Compound	Space group	Case	Functional	Remark	Result
zinc-blende Si$_{0.5}$Ge$_{0.5}$	-	silicon monovacancy paired with gallium replacing silicon, an ordered alloy, charge 0, spin 1/2, about C1 symmetry, nucleus: Si with 4 Ge at 2.38 to 2.40 Å, 2.4 Å from the atom with the most spin	HSE	-	net spin on the atom (in its Voronoi cell) 0.042 electrons; net s spin on the atom (in its PAW sphere) 0.001 electrons; net p spin on the atom (in its PAW sphere) 0.010 electrons; net d spin on the atom (in its PAW sphere) 0.004 electrons
Al segregated to the coincidence interface between W(001) and TiN(001)	-	1 solute per 0.80 nm², 8:9 surface unit cell match, twist angle 45°, TiN strain -0.2% and -0.2%	GGA-PBEsol	the same calculation in r2SCAN missed its lab check; an idealized interface, with no sites tried inside the TiN	Rice-Wang change in the work of separation per solute atom (negative if embrittling) (solute on the TiN fracture surface) 2.08 eV
MgO	Fm-3m	Sc on Mg's site next to Sc on Mg's site, in its lowest form at each charge	HSE	the supercell may bias an open shell's anisotropy; not checked against measurements	transition level above the valence band top at a hydrostatic volume change of -1.5% (+1/0) 6.075 eV; transition level above the valence band top at a hydrostatic volume change of +1.5% (+1/0) 6.034 eV; transition level above the valence band top at -2% biaxial strain in the (001) plane in the most favourable orientation (+1/0) 6.041 eV; transition level above the valence band top at +2% biaxial strain in the (001) plane in the most favourable orientation (+1/0) 6.007 eV; transition level above the valence band top at -1% strain under uniaxial stress along [110] in the most favourable orientation (+1/0) 6.006 eV; transition level above the valence band top at +1% strain under uniaxial stress along [110] in the most favourable orientation (+1/0) 5.994 eV
the gas-phase protolysis W(OH)2Br3 + H2O → W(OH)3Br2 + HBr	-	-	ωB97X-D3(BJ)	-	W-O distance (new bond in the first product) 1.86 Å; W-O Mayer bond order (new bond in the first product) 1.22; Hirshfeld charge on the W in the first product 0.69 e; H-Br distance (new bond in the second product) 1.42 Å; H-Br Mayer bond order (new bond in the second product) 0.99
Al$_{2}$O$_{3}$/GaN(0001)	-	N atom (bonded to 3 Ga at 1.92 to 1.93 Å; 2.2 Å from the defect's centre; 6.1 Å into the GaN from the interface at the N face (000-1) of GaN) (the lower in binding energy of 2 such) at a Ga vacancy (charge -1; spin moment 2 μB; 6.1 Å into the GaN from the interface at the Ga face (0001) of GaN) in a stack	HSE	one small model of the interface; the glass has partly ordered	intrinsic-atomic-orbital (IAO) charge of N (ground state) -0.58 e
Ga$_{2}$O$_{3}$ (amorphous)	-	Ga atom (bonded to 4 O; to 5 O without the defect; 2.37 Å from the defect) at an O vacancy (charge +2; the missing O was bonded to 4 Ga; nearest metals Ga at 2.1 Å, Ga at 2.1 Å, Ga at 2.3 Å, Ga at 2.4 Å and Ga at 3.1 Å)	HSE06 on r2SCAN geometries	such values missed their lab check; a learned potential made the glass	quadrupole coupling C_Q of ⁷¹Ga -11.7 MHz
Ge	-	substitutional sulfur paired with substitutional carbon, at the measured lattice, charge +1, C3v symmetry, local vibrational mode: the 2nd highest of 2	r²SCAN	-	share of the mode's kinetic energy (on the defect's C) 0.82; share of the mode's kinetic energy (on a Ge 2.00 Å from the defect's C, the highest in share of 3 such) 0.04; share of the mode's kinetic energy (on a Ge 2.00 Å from the defect's C, the 2nd highest in share of 3 such) 0.04; share of the mode's kinetic energy (on a Ge 2.00 Å from the defect's C, the 3rd highest in share of 3 such) 0.04; angle of the motion from a ⟨111⟩ direction (for the defect's C) 0 degrees
monoclinic HfO$_{2}$	-	titanium replacing hafnium paired with carbon replacing oxygen, charge +1, spin 1/2, on the O site with 3 Hf at a mean 2.08 Å, about C1 symmetry, nucleus: O with 1 C at 1.39 Å, 1 Ti at 2.06 Å and 2 Hf at 2.34 to 2.56 Å, 1.39 Å from the atom with the most spin	DD-PBE0 on HSE06 geometries	this charge is never the stable one	isotropic ¹⁷O hyperfine coupling a -13.8 MHz; axial ¹⁷O hyperfine coupling b (A∥ = a + 2b) -18.1 MHz; quadrupole coupling eQVzz/h of ¹⁷O -6.93 MHz; net spin on the atom (in its Voronoi cell) 0.110 electrons
a free-standing (-111) film of 6 cation layers cut from monoclinic (P21/c) ZrO2	-	bare, doped with 1 Sn for Zr per 44 Å² cell, dopants in the second cation layer	one-shot HSE06 on r2SCAN+rVV10 orbitals and geometries	not checked against measurements; the k-mesh can miss a band edge	ionisation energy (face near the dopants) 7.59 eV; ionisation energy (far face) 7.60 eV; electron affinity (face near the dopants) 2.69 eV; electron affinity (far face) 2.69 eV; computed band gap (counting any surface states) 4.9 eV
β-Si$_{3}$N$_{4}$	-	iridium interstitial, charge -2, spin 1/2, about C3h symmetry, nucleus: N with 3 Si at 1.73 to 1.75 Å, 5.42 Å from the atom with the most spin, mean of 6 alike	r2SCAN on HSE06 geometries	this charge is never the stable one; in a test radical the isotropic part was over 25% off the all-electron value	isotropic ¹⁴N hyperfine coupling a 0.90 MHz; axial ¹⁴N hyperfine coupling b (A∥ = a + 2b) 0.11 MHz
gas-phase ligand exchange via proton transfer HfI4 + (CH3)2NNH2 → Hf(CH3N(CH3)NH)I3 + HI	-	-	ωB97X-D3(BJ)	-	Hf-I distance (reacting bond in the first reactant) 2.64 Å; Hf-I Mayer bond order (reacting bond in the first reactant) 1.26; Hirshfeld charge on the Hf in the first reactant 0.39 e; H-N distance (reacting bond in the second reactant) 1.01 Å; H-N Mayer bond order (reacting bond in the second reactant) 0.99
amorphous In-Ga-Zn oxide (In:Ga:Zn = 2:3:1)	-	O atom (bonded to 1 In, 1 Ga and 1 Zn; 3.43 Å from the defect) at an O vacancy with one H 2.0 Å away (charge -1; as H on metal; the missing O was bonded to 1 In and 2 Ga; the metals nearest to the vacant site are In at 1.5 Å, Ga at 2.0 Å, Ga at 2.6 Å, Zn at 3.3 Å and Ga at 3.4 Å)	r²SCAN	not checked against measurements; a learned potential made the glass; it may ionize in a larger cell; metals trap two of the electrons, and in HSE06 such forms are almost never as stable as charge +1; without the cell's charged background, about 0.2 eV higher per unit of positive charge; with the core hole its sign may differ	initial-state O 1s binding-energy shift (relative to its element's mean in the defect-free film) -0.58 eV; initial-state O 1s binding-energy shift (relative to the same atom without the defect) -0.02 eV
Rh(EtCp)(cod) adsorbed on Rh(211) precovered with 7.3 CO per nm²	-	1.78 nm² cell, cod: 1,5-cyclooctadiene	optB88-vdW//rev-vdW-DF2	the same calculation in rev-vdW-DF2 missed its lab check on clean surfaces; an adsorbate's ring lies on the surface, and has nearly left its metal; an adsorbed state may be short-lived	change in adsorption energy from the clean surface (positive if weaker) 1.07 eV
amorphous In-Ga-Zn oxide (In:Ga:Zn = 1:1:2)	-	Zn atom (neighbours O at 1.98, 2.00, 2.02 and 2.02 Å; nearest metal Zn at 2.91 Å), defect-free, quenched sample 8	r2SCAN ΔSCF	not checked against measurements; a learned potential made the glass	core-level Zn 2p binding-energy shift (relative to its element's mean in the defect-free film) 0.39 eV
Si(110) with singly terminated top-layer atoms (0.8 per nm² carrying F instead of H, any others keeping H)	-	recoil ejection of F from the surface, F knocked outward at 0° to the surface normal, no atom higher, 1 F-Si bond to the substrate, 1.25 nm² supercell at 0 K	r²SCAN	on a coarse k-mesh that may miss the band edges	computed band gap of the slab (before the kick) 2.11 eV
F interstitial at the coincidence-lattice interface between Si-terminated CoSi$_{2}$(111) and Ru(0001)	-	0.86 nm² of interface per solute atom, supercell with 7:13 surface cells, rotation angle 5.2°, in-plane strains in Ru of 2% and 2%	r²SCAN	this method missed its lab check; an idealized interface, with no sites tried inside the Ru; the conductor would break within itself first	Rice-Wang change in the work of separation per solute atom (negative if embrittling) (solute on the Ru fracture surface) -2.16 eV; change in the work of separation per area (solute on the Ru fracture surface) -0.40 J/m²
monoclinic ZrO2	P21/c	C on O's site, on the O site with 3 Zr neighbours at a mean 2.09 Å, net spin 0 μB at charge +6 and 1 μB at charge +5	r2SCAN + one-dimensional multiphonon theory with HSE06 coupling	it has rearranged away from the named sites; one charge is never the lowest (negative U); an unsure charge correction; from an extrapolated curve; other routes probably dominate; near or past the s-wave limit, so it only shows fast capture; such values missed their lab check badly, and real capture can be far faster	direct multiphonon capture cross-section at 300 K (electron capture at charge +6) 3.3e-13 cm²
amorphous indium zinc oxide with an atomic In:Zn ratio of 1:5	-	Zn atom (bonded to 4 O at 1.96 to 2.06 Å) (the lower in coupling of 2 such), pristine, quenched model 4	LAK on r2SCAN geometries	such values missed their lab check; a learned potential made the glass	quadrupole coupling C_Q of ⁶⁷Zn 35.0 MHz
bixbyite In$_{2}$O$_{3}$(111) ALD starting surface with 3.4 bridging hydroxyls (OH) per nm²	-	reaction (O)2InMe* + H2O → (O)2In(OH)* + CH4 (co-reactant's ligand exchange; following O-H* + InMe3 → O-InMe2* + CH4 and then O-H* + O-InMe2* → (O)2InMe* + CH4; the grafted In is bonded to three O of the surface), surface supercell of 1.78 nm²	ωB97M-V//r2SCAN+rVV10	r2SCAN+rVV10 missed its lab check on barriers; the barrier may be largely the molecule's release from another site	activation barrier (from the adsorbed state) 2.05 eV; transition-state energy (relative to the separated reactants) 1.15 eV; reverse barrier (from the adsorbed products) 1.53 eV
GaAl7N8	Cm	interstitial Cr, an ordered alloy	r²SCAN	-	Bader charge of the Cr atom (defect charge -2) 0.53 e
NiAl(110)/O-terminated α-quartz SiO$_{2}$(0001) coincidence interface with S substituted on Ni sites	-	1 solute per 1.74 nm², 15:8 surface unit cell match, twist angle 30°, SiO$_{2}$ strain 2.9% and 0.8%	GGA-PBEsol	the same calculation in r2SCAN missed its lab check; an idealized interface, with no sites tried inside the SiO2; the partner has distorted; the fracture surfaces are metastable; a lower, rearranged form isn't counted; the conductor would break within itself first; the bare oxygen-rich face may have a lower form	Rice-Wang change in the work of separation per solute atom (negative if embrittling) (solute on the NiAl fracture surface) -1.07 eV
Ru(0001), with a quarter layer of O in hcp hollows (2×2)	-	C atom (bonded to H, 2 C and Pt) of intact adsorbed Pt(MeCp)Me3, coverage 0.99 per nm²	RPBE ΔSCF on r2SCAN+rVV10 geometries	not checked against measurements; partly dissociated, with a bond stretched by over 18%	core-level C 1s binding-energy shift (relative to C bonded to H, 2 C and Pt in gaseous Pt(MeCp)Me3, 1.41, 1.43 and 2.33 Å from its heavy neighbours, after adding the adsorbate-free surface's work function) -1.52 eV
the reaction SiBr2Cl* → SiBrCl* + Br* on Si/Ti-terminated C54-TiSi2(131) (axes a < b < c)	-	-	rev-vdW-DF2	the saddle is mainly another motion than the bond's breaking; further bonds break past the saddle	Si-Br distance in the transition state (breaking bond) 2.45 Å; magnitude of the transition state's imaginary frequency (rigid slab) 13 cm-1; net Bader charge on the adsorbate in the transition state -0.61 e; zero-point correction to the forward barrier 0.00 eV
amorphous In-Ga oxide (In:Ga = 2:1)	-	In atom (bonded to 5 O; to 6 O without the defect; 2.90 Å from the defect) at an O vacancy holding one H (charge -1; as H on metal; the missing O was bonded to 1 In and 2 Ga; nearest metals Ga at 1.7 Å, Ga at 1.9 Å, In at 1.9 Å, In at 3.2 Å and In at 3.3 Å)	r²SCAN	not checked against measurements; a learned potential made the glass; it may ionize in a larger cell; metals trap two of the electrons, and in HSE06 such forms are almost never as stable as charge +1; without the cell's charged background, about 0.2 eV higher per unit of positive charge; with the core hole its sign may differ	initial-state In 1s binding-energy shift (relative to its element's mean in the defect-free film) 0.27 eV; initial-state In 1s binding-energy shift (relative to the same atom without the defect) 0.38 eV
surface reaction Ni(cyclo[CCHCHCHCH])(CH$_{2}$CHCH$_{2}$)(ads) → Ni(CH$_{2}$CHCH$_{2}$)(ads) + cyclo[CCHCHCHCH](ads) on NiAl(110) with Al/Ni termination	-	-	harmonic transition-state theory on rev-vdW-DF2	this method missed its lab check on barriers; an adsorbate's ring lies on the surface, and has nearly left its metal	log10 of the forward rate constant in s⁻¹ (200 °C) 6.2; log10 of the forward rate constant in s⁻¹ (300 °C) 7.5; log10 of the forward rate constant in s⁻¹ (400 °C) 8.4
Si_2O≡Si dangling bond near the Si(001)/HfSiO$_{4}$ interface	-	0.6 Å into the Si from interface 2, the lower (001) face of Si against HfSiO4, total charge 0, reaction: Si-H → H in one of that atom's back bonds	r²SCAN	one path at one site in one model; the same calculation in HSE06 missed its lab check	forward barrier 2.02 eV; reverse barrier 0.09 eV; reaction energy (final less initial state) 1.93 eV
amorphous SiO$_{2}$ with 4.1 OH groups/nm²	-	N atom (in a molecule with no bond to the surface; bonded to H and 2 C; accepting an H bond from O) of intact adsorbed HNEt2, adsorbed at an areal density of 0.69/nm²	r2SCAN ΔSCF on r2SCAN+rVV10 geometries	not checked against measurements; one small patch, and a learned potential made the glass; the surface is metastable, as it has a lower form; at best metastable, as a reacted form is lower	core-level N 1s binding-energy shift (relative to N bonded to H and 2 C in gaseous HNEt2) 0.65 eV; initial-state part of the N 1s shift (relative to N bonded to H and 2 C in gaseous HNEt2) 1.59 eV; final-state (screening) part of the N 1s shift (relative to N bonded to H and 2 C in gaseous HNEt2) -0.94 eV
3C-SiC	F-43m	Ir on Si's site, 3C polytype, charge 0, spin 1/2, about Cs symmetry, nucleus: C with 4 Si at 1.88 to 1.89 Å, 4.77 Å from the atom with the most spin, mean of 2 alike, the highest in isotropic coupling's size of 4 such	DD-PBE0 on HSE06 geometries	probably depends on the cell's size	isotropic ¹³C hyperfine coupling a 15.4 MHz; axial ¹³C hyperfine coupling b (A∥ = a + 2b) 0.77 MHz; net spin on the atom (in its Voronoi cell) 0.009 electrons
cubic diamond (C)	-	arsenic-vacancy complex, M$_{tot}$ = 2 μ_B at q = +1, M$_{tot}$ = 1 μ_B at q = 0	r²SCAN	from an extrapolated curve; such barriers missed their lab check, and real ones can be far lower	Marcus capture barrier (hole capture at charge 0) 0.15 eV
cubic BN (F-43m) with Si/(Si+B) = 6.25% (5.3×10²¹ cm⁻³)	-	periodic dopants in charge state q = 0, undoped lattice parameters from r2SCAN, w/o SOC	LAK on r2SCAN geometries	not checked against measurements	number of free electrons per dopant 1
the gas-phase dissociative ionization e⁻ + NbCl4(OtBu) → NbCl4⁺ + OtBu + 2 e⁻	-	-	r2SCAN-D4//ωB97X-D3(BJ)	not checked against measurements	thermochemical threshold energy at 0 K 11.05 eV
adsorbed Ti monomer on compressively strained Au(111) (1.5%, biaxial)	-	-	RPBE	the same calculation in r2SCAN+rVV10 missed its lab check on metal adatoms; the adatom is metastable, as it's lower once it enters or rearranges the surface	adsorption energy from the free atom (negative if bound) -3.245 eV